crystal	case	theory	remark	result
the gas-phase reaction AsH2Me → AsH + CH4	-	CCSD(T)//PBE0-D3(BJ)	not checked against measurements	reaction enthalpy at 298 K 112.5 kJ mol⁻¹
gas-phase reaction Hf(NHiPr)(NMe2)3 → Hf(NH2)(NMe2)3 + propene	-	CCSD(T)//PBE0-D3(BJ)	not checked against measurements	reaction enthalpy at 298 K 68.8 kJ mol⁻¹
gas-phase reaction AlCpI2 → AlCp + I2	-	ωB97M-V//PBE0-D3(BJ)	not checked against measurements	reaction enthalpy at 298 K 295.7 kJ mol⁻¹
gas-phase addition of H2O to OsO4 to form OsO3(OH)2	-	CCSD(T)//ωB97X-D3(BJ)	not checked against measurements	enthalpy of reaction at 298 K 81.2 kJ mol⁻¹
gas-phase addition of H2 to MoOCl3 to form MoH(OH)Cl3	-	PBE0-D3(BJ)//ωB97X-D3(BJ)	not checked against measurements	enthalpy of reaction at 298 K 57.3 kJ mol⁻¹
gas-phase conversion of ScCl3 to Sc(SiH3)Cl2 via silylation by SiH4 with release of HCl	-	CCSD(T)//ωB97X-D3(BJ)	not checked against measurements	enthalpy of reaction at 298 K 222.5 kJ mol⁻¹
gas-phase reaction WOBr4 → WOBr3 + Br	-	ωB97M(2)//PBE0-D3(BJ)	not checked against measurements	reaction enthalpy at 298 K 208.7 kJ mol⁻¹
gas-phase reaction Mo(NMe2)4 → MoH(NMe2)3 + MeN=CH2	-	ωB97M(2)//PBE0-D3(BJ)	not checked against measurements; a ground state's spin is unsure	reaction enthalpy at 298 K 197.4 kJ mol⁻¹
gas-phase reaction SiH3N(C(CH3)(NCH3))(CH3) → HMe-amd + SiH2	HMe-amd: N,N'-dimethylacetamidine	r2SCAN+rVV10//PBE0-D3(BJ)	not checked against measurements	reaction enthalpy at 298 K 293.0 kJ mol⁻¹
gas-phase oxidative addition Pt(acac)2 + HCl → PtH(acac)2Cl	acac: acetylacetonate	r2SCAN-D4//ωB97X-D3(BJ)	the same calculation in ωB97M-V missed its lab check on transition metals' reaction enthalpies; a species has a lower, rearranged form	enthalpy of reaction at 298 K -10.2 kJ mol⁻¹
SiH2Cl2 + SiH3 → SiH2Cl + SiH3Cl (abstraction, gas phase)	-	PBE0-D3(BJ)//ωB97X-D3(BJ)	-	enthalpy of reaction at 298 K 6.2 kJ mol⁻¹
gas-phase reaction PH2(OiPr) → PH3 + Me2CO	-	ωB97M-V//PBE0-D3(BJ)	not checked against measurements	reaction enthalpy at 298 K 43.7 kJ mol⁻¹; ΔG (298 K, 1 bar) -4 kJ mol⁻¹; ΔG (500 K, 1 bar) -36 kJ mol⁻¹; ΔG (700 K, 1 bar) -67 kJ mol⁻¹
gas-phase reaction ScCp3 + H2O → ScCp2(OH) + CpH	-	ωB97M-V//PBE0-D3(BJ)	not checked against measurements	reaction enthalpy at 298 K -35.0 kJ mol⁻¹; ΔG (298 K, 1 bar) -53 kJ mol⁻¹; ΔG (500 K, 1 bar) -65 kJ mol⁻¹; ΔG (700 K, 1 bar) -76 kJ mol⁻¹
gas-phase ligand exchange RuCp2 + AlCl3 → RuCpCl + AlCpCl2	-	PBE0-D3(BJ)//ωB97X-D3(BJ)	not checked against measurements	enthalpy of reaction at 298 K 239.1 kJ mol⁻¹
gas-phase reaction SiHCl3 → SiCl2 + HCl	-	ωB97M(2)//PBE0-D3(BJ)	-	reaction enthalpy at 298 K 227.3 kJ mol⁻¹
gas-phase reaction Hf(N(CH3)2)3Cp + SiH3NHSiH3 → Hf(N(SiH3)2)(N(CH3)2)3 + CpH	second reactant: a molecular model of an imide bridge; surface modeled: silicon nitride	r2SCAN-D4//ωB97X-D3(BJ)	not checked against measurements	enthalpy of reaction at 298 K 45.9 kJ mol⁻¹